InGaZnO4 (amorphous, quench rate = 270 K/ps), O atom (bonded to 2 In, 1 Ga and 1 Zn; 2.46 Å from the defect) at an O vacancy (charge +2; the missing O was bonded to 2 In and 2 Zn; nearest metals In at 2.4 Å, Zn at 2.4 Å, In at 2.4 Å, Zn at 2.5 Å and Zn at 3.2 Å) | r2SCAN (remark: such values missed their lab check; a learned potential made the glass; the sign means little, as η is near 1) | nuclear quadrupole coupling constant C_Q of ¹⁷O: -1.32 MHz | asymmetry ηQ of the quadrupole coupling tensor: 0.93